HSE06 + Boltzmann transport with a constant mean free path predicts that HfRuGe (space group P-62m) (relaxed using the r2SCAN functional) (remark: the same calculation in r2SCAN missed its lab check; a component's sign depends on the scattering that is assumed; so anisotropic that a polycrystal's value can lie far from the mean) has a weak-field ordinary Hall coefficient at 295 K with the magnetic field along the a axis of -2.96 ×10⁻¹⁰ m³/C, a low-field ordinary RH (295 K, H ∥ c) of -19.1 ×10⁻¹⁰ m³/C and a direction-averaged ordinary low-field Hall coefficient RH at 295 K (negative for electrons) of -8.36 ×10⁻¹⁰ m³/C. r2SCAN with semicore states gives an O atom (bonded to 2 In and 2 Zn at 1.92 to 2.17 Å) in amorphous In-Zn mixed oxide with a molar In-to-Zn ratio of 1:3 (quenched sample no. 2, free of defects) (remark: such values missed their lab check; a learned potential made the glass) a ¹⁷O NMR quadrupolar coupling parameter C_Q of -2.07 MHz. r2SCAN-D4//ωB97X-D3(BJ) gives gaseous MoMe3 (name: trimethylmolybdenum) (remark: not checked against measurements) an ionisation energy (vertical) of 7.59 eV, an adiabatic ionisation potential (AIP) of 7.39 eV and a vertical electron affinity of 0.14 eV. HSE06 on r2SCAN geometries gives an O atom (neighbours Ga at 1.83 Å (which has 4 O), Ga at 1.90 Å (4 O), Zn at 2.08 Å (4 O); 2.48 Å from the defect) at an O vacancy (charge +2; the missing O was bonded to 1 In, 2 Ga and 1 Zn; nearest metals Ga at 2.4 Å, Zn at 2.5 Å, In at 2.5 Å, Ga at 2.8 Å and Ga at 3.6 Å) in amorphous indium gallium zinc oxide with an atomic ratio of In:Ga:Zn = 1:2:1 (remark: such values missed their lab check; a learned potential made the glass) a ¹⁷O NMR quadrupolar coupling parameter C_Q of 6.08 MHz and an electric-field-gradient (EFG) asymmetry η of 0.21.